DFT results

* 4H-SiC, vacancy on the silicon sublattice complexed with a phosphorus atom occupying a silicon lattice site, Si_h–Si_k site pair, M(q = -1) = 2 μ_B, M(q = -2) = 1 μ_B: DD-r2SCAN (remark: such values missed their lab check) PL FWHM (0 K, electron capture, initial charge -1) 0.36 eV, photoluminescence linewidth at 0 K for recombination of a valence-band hole with the defect in charge state -2 0.38 eV
* F penetration into NiSi(111) (Ni/Si termination), b < a < c convention, F at 1.3 atoms/nm², from its ground-state adsorption site into its ground-state site within 2.15 Å: BEEF-vdW on rescaled rev-vdW-DF2 geometries (remark: not checked against measurements; a whole plane shifted sideways, so it may depend on the slab's size; the saddle leads to a state with a displaced host atom) zero-point-exclusive overall barrier height 3.56 eV
* an O vacancy with added NH near the interface of SiO2 on the polar faces of 4H-SiC, 0.7 Å into the amorphous SiO2 from interface 2, the C face, (000-1), of 4H-SiC against SiO2: HISS (remark: one site in one model; its rebonding leaves an atom further out short of a bond; not checked against measurements) energy released on binding a free NH radical (positive if bound), charge -1 throughout 4.69 eV
* Pt (Fm-3m), S_Pt at the ISF on the (111) plane: RPBE on r2SCAN geometries (remark: not checked against measurements; a lower structure may be missing) E_seg at the site nearest the fault plane, negative for binding -0.217 eV
* amorphous gallium-zinc oxide (2:1 Ga:Zn), 24 Zn atoms, defect-free quenched configuration #6: LAK on r2SCAN geometries (remark: such values missed their lab check; a learned potential made the glass) site-averaged absolute value of C_Q for ⁶⁷Zn (all Zn sites) 25.2 MHz, magnitude of the ⁶⁷Zn quadrupole coupling constant C_Q averaged over the 20 atoms with 4 O nearest neighbors 23.6 MHz, magnitude of the ⁶⁷Zn quadrupole coupling constant C_Q averaged over the 3 atoms with 5 O nearest neighbors 23.9 MHz
* sapphire (Al2O3), arsenic atom occupying an oxygen lattice site: DFT-r2SCAN minimum As–O interatomic distance in charge state +4 1.76 Å, magnitude of the As displacement from its lattice site for defect charge +4 1.15 Å
* bixbyite Y2O3, zinc atom occupying an yttrium lattice site, 6-coordinate Y site, mean Y–O bond length 2.28 Å, spin-only moments 3 μB (charge +2) and 2 μB (charge +1), charge +2 in a higher-lying local minimum: HISS (remark: the same atoms are lower as another defect; the carrier changes its orbital on the way; the host also self-traps holes; such barriers missed their lab check, and real ones can be far lower) classical hole-capture energy barrier from the crossing of the configuration-coordinate curves, initial charge +1 0.15 eV, Eb (Marcus), hole capture, q = +1 0.13 eV
* substrate-free ZrO2 film with a thickness of 6 cation layers, cut parallel to the (111) plane of the polar Pca21 crystal, polar axis c, with 1 × (OH⁻ added on the positive face and H⁺ added on the negative face), doped with 1 Ti for Zr per 46 Å² cell, dopants in the outermost cation layer at the polarization's negative face: r2SCAN+rVV10 (remark: not checked against measurements; sensitive to the arrangement of H; the k-mesh can miss a band edge) IP of the P+ surface 6.53 eV, ionisation energy I of the surface with negative bound charge 6.20 eV, electron affinity χ of the positively poled surface 3.33 eV, electron affinity E_vac − EC on the side with negative bound polarization charge 3.01 eV, calculated bandgap (counting any surface states) 3.20 eV
* MgO, nitrogen atom occupying an oxygen lattice site, q = +1, spin state 2S = 2: HSE06 (partly with r2SCAN force constants) + T-matrix (remark: not checked against measurements; the defect's scattering is probably a little low; a charged defect's resonance can depend on the cell's size; leaves out scattering by the defect's spin or reorientation) first (lowest) phonon-scattering resonance frequency, from phase shifts, whether sharp or broad 10 THz
* HfZrO4 (Pc), Rh on Hf's site, net spin 1 μB at charge -2 and 0 μB at charge -3, in a metastable form at charge -2: DD-r2SCAN (remark: such barriers missed their lab check, and real ones can be far lower) electron capture barrier Eb (classical, CCD, initial charge state q = -2) 0.23 eV, nonradiative electron capture barrier in the Marcus approximation, charge state -2 before capture 0.21 eV
* reaction Ir(cod)(Cp)* + O* → Ir(cyclo[CCHCHCHCH])(cod)* + OH* on Ir(111) precovered with 7.4 O per nm², 1.61 nm² cell, cod: 1,5-cyclooctadiene: rev-vdW-DF2 (remark: this method missed its lab check on clean surfaces' barriers; a lower path, on which other bonds change too, may exist) activation barrier from reactants adsorbed at infinite separation 0.73 eV
* interstitial N2 in a-Ga2O3, mean over sites beside voids: HSE06 (relaxed in HSE06) (remark: a learned potential made the glass; not checked against measurements; a lower hop is often missed; one hop doesn't show how mobile it is) lowest single-hop migration barrier of N2 in charge state 0 2.92 eV